IrPt2Pd (space group #123) (on the lattice of CoPt2Pd) was studied in GGA-PBEsol, where its mean Fermi velocity equals 3.174 10⁵ m/s.
Within LDA+SOC, ordered Zr0.5Ti0.5MoSi2 (space group #6) is found to have a density of states within about 0.2 eV of the Fermi level of 0.564 states/eV per atom.